Calculated properties

According to r2SCAN on HSE06 geometries, the (Ta(Hf)–Sr(Hf)) defect complex in baddeleyite-type HfO2 (charge 0, spin 1/2, about C1 symmetry, nucleus: Hf with 7 O at 2.03 to 2.27 Å, 3.89 Å from the atom with the most spin) has a net spin on the atom (in its Voronoi cell) of 0.006 electrons.

At the hybrid DFT (HSE06) level, the (Be(Si)–Al(Si)) defect complex in 4H-SiC (4H polytype, charge 0, spin 1/2, on the hexagonal site of Si and the quasi-cubic site of Si, about Cs symmetry, nucleus: Si with 4 C at 1.87 to 1.90 Å, 1.87 Å from the atom with the most spin, mean of 2 alike, the lower in isotropic coupling's size of 2 such) (remark: the ground state is unsure; may be spin-contaminated) shows a net spin on the atom (in its Voronoi cell) of 0.007 electrons, a net s spin on the atom (in its PAW sphere) of -0.002 electrons, a net p spin on the atom (in its PAW sphere) of -0.002 electrons and a net d spin on the atom (in its PAW sphere) of 0.009 electrons.